{"formula": "tetragonal Fe2Co3Ag3", "sg": "P4mm, no. 99", "xc": "EAM (force field)", "average volume per atom [Å^3/atom]": 13.7}
{"formula": "Y6ScAlN8", "sg": "C2/m", "xc": "PBEsol", "unit-cell edge length a [Å]": 21.84, "lattice constant b [Å]": 3.340, "unit cell dimension c [Å]": 5.816, "crystallographic density D_x [g/cm^3]": 5.641, "mean nearest-neighbour distance [Å]": 2.337, "lattice angle β of the conventional cell [degrees]": 95.44}
{"formula": "tetragonal Sr2CuCoO6", "sg": "P4/mmm, no. 123", "case": "-2% strain applied along the [100] axis", "xc": "PBEsol", "magnetic moment per atom [μ_B/atom]": 0.30}
{"formula": "monoclinic ordered KSn0.5Ge0.5Cl3", "sg": "Pm, no. 6", "case": "ε_biax = +1.5% in the (100) plane, all other strains zero", "xc": "PBEsol", "remark": "doubtful", "direction-averaged hole mass m_h (harmonic mean) [m_e]": 0.685}
{"formula": "Bi2GaSbTe6", "case": "free-standing 2D crystal", "xc": "HSE03", "electron affinity (EA) [eV]": 4.71}
{"formula": "monoclinic GeSi2N4", "sg": "Cc, no. 9", "xc": "SevenNet-l3i5 (machine-learned potential)", "average volume per atom [Å^3/atom]": 10.3}
{"formula": "rhombohedral La2PtSnO6", "sg": "R-3, no. 148", "xc": "PBEsol", "mean density of states in a window of roughly ±0.2 eV centred on E_F [states/eV per atom]": 0.428}
{"formula": "monoclinic Li2HfO3", "sg": "C2/c, no. 15", "xc": "PBEsol", "remark": "without LO-TO splitting", "highest phonon wavenumber at q = 0 (without LO–TO splitting) [1/cm]": 747}